Formula; Symmetry; Case; Functional; Remark; Result
W₃VCrN₅; #160; at 1.5 GPa; DFT (PBEsol); not the ground state; "density of states within about 0.2 eV of the Fermi level 0.616 states/eV per atom; spin polarisation near the Fermi level 13.60 %; largest spin moment on one atom 2.362 μB"
La₂O₃; #62; -; DFT (PBEsol); -; "shear modulus (Hill average) 45.19 GPa; Young's modulus (Hill average) 118.8 GPa; Poisson's ratio (Hill average) 0.315; longitudinal speed of sound in a polycrystal 4.876 km/s; transverse speed of sound in a polycrystal 2.535 km/s"
GaAl₂As₃; #156; -; DFT (PBEsol); -; electron effective mass 0.08 m_e
TiVGe₂; #25; -; LAK; -; "density of states within about 0.2 eV of the Fermi level 0.582 states/eV per atom; mean Fermi velocity 4.585 10⁵ m/s"
FeAl₂; #70; -; HSE06 hybrid DFT; -; calculated smallest direct gap 1.289 eV
V₄PbC₂As; #187; -; DFT (PBEsol); -; "density of states within about 0.2 eV of the Fermi level 0.685 states/eV per atom; shear modulus (Hill average) 93.47 GPa; Young's modulus (Hill average) 238.4 GPa; elastic constant C11 305.0 GPa; elastic constant C12 107.4 GPa; elastic constant C13 121.0 GPa"
Pd₂SeS₃; #4; under biaxial strain of -2.4% in the (001) plane; r2SCAN+rVV10; -; volume 20 Å³/atom
Ni₂PdAl; #123; -; r2SCAN meta-GGA; -; lowest optical phonon at the zone centre (negative if imaginary) 156.6 cm⁻¹
ZnHfN₂; #141; -; vdW-DF-cx; doubtful: it includes the strain energy of another functional's geometry; formation energy -1.3 eV/atom
C₈H₁₀N₂O₆; #1; ε_[100] = +1.2%, uniaxial; PBEsol+D3(BJ); -; calculated smallest direct gap 2.776 eV
Mo₄W₅; #12; -; r2SCAN meta-GGA; -; "lattice constant a 9.485 Å; lattice constant b 4.476 Å; lattice constant c 8.209 Å; density 15.17 g/cm³; mean distance to the nearest neighbour 2.735 Å; β of the conventional cell 125.1 °"
TaCoGe; P42/mmc; -; DFT (PBEsol); -; volume 16 Å³/atom
CsIH₆; #166; -; HSE06 hybrid DFT; -; calculated band gap 1.4 eV
KBe₂BO₃H₂; #155; -; HSE06@PBE; -; calculated band gap 6.0 eV
CoIr4Fe3; I4/mmm; -; DFT (PBEsol); doubtful; formation energy 0.0 eV/atom
BeCu₄S₅; #160; -; PBEsol+DMFT; -; "largest lasting moment of a d shell in the paramagnet 0.032 μB; largest instantaneous moment of a d shell 0.562 μB; mass enhancement of the quasiparticles 1.037"